[PBE] tetragonal intermetallic LaPdRuSn₂ in #119, ε_[001] = -0.8%, uniaxial: length of lattice vector a = 4.476 Å, lattice parameter c = 11.38 Å, mass per unit volume = 8.504 g/cm3, avg. NN distance r_NN = 2.806 Å, shortest La–neighbor distance in the first coordination shell = 3.481 Å, maximum distance from La to its first-shell neighbors = 3.620 Å
[r2SCAN] ε-Hf₃N₂, (0001) in-plane biaxial strain of +2%, no out-of-plane cell relaxation: density of electronic states g(E) within roughly 0.2 eV on either side of the Fermi level = 0.252 states/eV per atom, E(ε) − E(0) = 17.59 meV atom⁻¹, direction-averaged in-plane stress σ_ip (positive for tension) = 9.868 GPa
[LDA] C36 Laves phase NbCo₂: density of electronic states g(E) within roughly 0.4 eV on either side of the Fermi level = 1.511 states/eV per atom
[r²SCAN+D3(BJ)-ATM] tetragonal potassium lanthanum hafnium oxide KLaHf₂O₆ in #123, at 6 GPa: volume = 13 Å^3/atom